Calculated properties

CdZn3S3Te (Cm), +3% uniaxial strain along [100]
functional: DFT (r2SCAN)
lowest optical phonon at the zone centre (negative if imaginary): 33.48 cm⁻¹

CsRbNa2S2 (P4mm)
functional: hybrid DFT (HSE06)
lowest optical phonon at the zone centre (negative if imaginary): 57.57 cm⁻¹

NaLi2BiBr6 (R-3)
functional: DFT (PBEsol)
lowest optical phonon at the zone centre (negative if imaginary): 48.47 cm⁻¹
mean electronic relative permittivity: 3.819
long-wavelength refractive index (mean over directions): 1.954
birefringence (extraordinary less ordinary index): -0.227

Sn2Zn4SeTe5 (P3m1)
functional: DFT (PBEsol)
lowest optical phonon at the zone centre (negative if imaginary): 23.82 cm⁻¹

In3GaP3As (Pmm2)
functional: DFT (r2SCAN)
lowest optical phonon at the zone centre (negative if imaginary): 56.17 cm⁻¹
mean lattice thermal conductivity at 300 K: 23.85 W/(m K)
mean lattice thermal conductivity at 300 K with a single isotope of each element: 24.04 W/(m K)

Ba2IrNiO6 (Fm-3m), +1% biaxial strain in the (001) plane
functional: DFT (PBEsol)
lowest optical phonon at the zone centre (negative if imaginary): 113.3 cm⁻¹

Mg4BiAsN6 (Cm)
functional: DFT (r2SCAN)
lowest optical phonon at the zone centre (negative if imaginary): 135.0 cm⁻¹
mean electronic relative permittivity: 5.434
long-wavelength refractive index (mean over directions): 2.331

tetragonal Bi2Pd
functional: DFT (r2SCAN)
lowest optical phonon at the zone centre (negative if imaginary): 36.08 cm⁻¹

Sr3PbTe4 (P4/mmm)
functional: DFT (PBEsol)
lowest optical phonon at the zone centre (negative if imaginary): 22.81 cm⁻¹
mean electronic relative permittivity: 9.698
long-wavelength refractive index (mean over directions): 3.114

FrAu2CuSe2 (C2/m), uniaxially strained by +2% along [010]
functional: DFT (r2SCAN)
lowest optical phonon at the zone centre (negative if imaginary): 34.44 cm⁻¹
mean electronic relative permittivity: 5.295
long-wavelength refractive index (mean over directions): 2.301

LaZrNbO6 (P312)
functional: r2SCAN+D3(BJ)-ATM
lowest optical phonon at the zone centre (negative if imaginary): 62.42 cm⁻¹
mean electronic relative permittivity: 4.388
long-wavelength refractive index (mean over directions): 2.095
birefringence (extraordinary less ordinary index): -0.197

RbMg4P2As (P4/mmm), +3.6% uniaxial strain along [100]
functional: PBEsol+D3(BJ)
lowest optical phonon at the zone centre (negative if imaginary): 47.43 cm⁻¹

Cu2CdPbSe2Te2 (Fmm2), pressure: 2 GPa
functional: DFT (r2SCAN)
lowest optical phonon at the zone centre (negative if imaginary): 40.01 cm⁻¹

Cs2GaCl5 (I4mm)
functional: DFT (r2SCAN)
lowest optical phonon at the zone centre (negative if imaginary): 38.51 cm⁻¹
mean electronic relative permittivity: 2.485
long-wavelength refractive index (mean over directions): 1.576
birefringence (extraordinary less ordinary index): -0.035

beta-molybdenum monoboride (Cmcm), biaxially strained by -0.5% in the (010) plane
functional: hybrid DFT (HSE06)
lowest optical phonon at the zone centre (negative if imaginary): 205.9 cm⁻¹

Mg2IrCuN2 (Pmmm)
functional: DFT (r2SCAN)
lowest optical phonon at the zone centre (negative if imaginary): -98.88 cm⁻¹